| crystal | symmetry | system | theory | result |
|---|---|---|---|---|
| monoclinic Y$_2$Sc$_2$AlIn$_3$N$_8$ | #3 | +1.5% uniaxial strain along [001], other dimensions held | DFT (PBE) | energy relative to the unstrained cell 2.824 meV/atom; uniaxial stress, positive in tension 4.709 GPa |
| monoclinic InGa$_2$AlO$_6$ | #8 | +0.8% biaxial strain in the (001) plane | DFT (PBE) | energy relative to the unstrained cell 1.379 meV/atom; mean in-plane stress, positive in tension 2.288 GPa |
| PdNi3 | P4/mmm | -3.6% uniaxial strain along [110] | MEAM (force field) | energy relative to the unstrained cell 6.554 meV/atom; uniaxial stress, positive in tension -4.667 GPa |
| orthorhombic CaSrTi$_2$O$_6$ | #25 | -1.5% biaxial strain in the (001) plane, other dimensions held | DFT (PBE) | energy relative to the unstrained cell 6.636 meV/atom; mean in-plane stress, positive in tension -6.020 GPa |